| crystal | space group | case | method | remark | result |
|---|---|---|---|---|---|
| UAsS(100) surface | P4/nmm | 3.8 Å thin film | GGA-PBEsol | - | vacuum work function 5.0 eV |
| SrMg4AgZn2 | R-3m | Cd on the Ag site (Cd_Ag), 1 in every 4 substituted | r²SCAN | - | substitutional energy 0.2 eV |
| TiVC | I-42d | (110) surface, 9.7 Å film | v2-sregTM | doubtful: the cells may be in different spin or electronic states, so their differences needn't come from the stated change | vacuum work function 3.2 eV |
| RaCd2P2 | P-3m1 | - | GGA-PBEsol | - | ΔE_f -0.5 eV/atom |